DFT results

compound	symmetry	system	theory	remark	magnetic moment [μB/atom]	lab value
Pd3V	Pm-3m, No. 221	+4.5% axial strain in the [001] direction	r2SCAN	doubtful: the cells may be in different spin or electronic states, so their differences needn't come from the stated change	0.37	-
FeIrScB2	I-4m2, No. 119	-	r2SCAN+SOC	-	0.46	-
WCrIr6	P4/mmm	-	PBEsol	-	0.23	-
CoLaO3	Imma, No. 74	-	HSE06	-	0.00	CoLaO3 (phase not stated): saturation moment per atom 0.14 μB (film, 10 K, epitaxially strained on LSAT(111))
Gd6GeTe3Se2	C2/m, No. 12	-	PBEsol	not the ground state	3.45	-
Ni5Mn2Sb	I4/mmm	-	HSE06	doubtful: the run may have ended in a false, metastable or unconverged electronic or spin state	0.09	-
Sn2MnO2Cl2	C2/m, No. 12	120-degree spiral spin configuration	LDA+U	-	0.00	-
Al2NiCo3	Cm, No. 8	-	PBEsol	-	0.41	-
Ni8Pt2Fe	C2/m, No. 12	-	HSE06	-	0.93	-
Al3Co4Ni2	P-3m1, No. 164	-	r2SCAN+rVV10	-	0.73	-
NdLuO2	R-3m, No. 166	-	rMS-RPBEl	-	0.96	-
Mo2Co4NbTa	P-4m2, No. 115	in the TaNbW4Mo2 lattice	r2SCAN	-	1.22	-
MgMnCoPt	F-43m	on the lattice of MgMnRhPt	PBEsol	-	1.09	-
VTaSi6C8	Pm, No. 6	-3% axial strain in the [100] direction	optB88-vdW	-	0.06	-
CeMn3B2	P6/mmm	-	LDA	-	0.62	-
Ni9Ir2Cr	P4/mmm, No. 123	-	optB88-vdW	-	0.20	-
Ir2FeW	P4/mmm, No. 123	in the NbFeIr2 lattice	r2SCAN+SOC	-	0.49	-
MnNi5Cu6	Immm	-	r2SCAN+rVV10	-	0.50	-
CoCuCsS2	I-4m2, No. 119	+1.5% axial strain in the [001] direction	optB86b-vdW	-	0.52	-
Ta2Mo2S5Te3	P3m1, No. 156	-	rSCAN	doubtful	0.11	-
NbFe2Au8	C2/m	on the lattice of NbFe2Pd8	HSE06	-	0.60	-
Mn2CoInN	P4/mmm	-	WC	-	0.65	-
Ni12PtFeCo4	P-1, No. 2	+2% axial strain in the [100] direction	HSE12	-	1.22	-
Zr2VN3	Immm	+0.5% uniaxial strain along [100]	LDA	-	0.19	-